α-cristobalite SiO2(101) with 4.9 single silanols per nm², band of the symmetric Si-H stretch of SiH2 bonded to I and O (one mode per cell) at the reacting site before the step O-SiH2I* + H2O → O-SiH2(OH)* + HI (earlier: SiH2I2 binds at O-H and loses I as HI), 1.6 nm² cell by rev-vdW-DF2 => mean length of the bonds involved in the stretch 1.483 angstrom
bare Si(001)-2×1, band of the Si-Si stretch of SiH2 bonded to two Si (mixed with the motion of the slab's own bonds; Si-Si stretch of SiH2 bonded to Si; one mode per cell) at the reacting site after the step Si2H6(g) → Si2H5* + H* (at the two atoms of one dimer (bare Si and bare Si)), A_cell = 2.4 nm² by rev-vdW-DF2 (remark: the product may have lower forms) => mean length of the bonds involved in the stretch 2.352 angstrom